Calculated properties

Formula & Symmetry & System & Method & Result \\
\hline
ordered Mg$_{0.75}$Zn$_{0.25}$SiN$_2$ & P1 & - & MACE-MPA-0 (machine-learned potential) & E$_f$ -1.14 eV per atom \\
Nb$_2$GeS & Imm2 & (010) slab, 5.2 Å slab & optB86b-vdW & electron work function 4.36 eV \\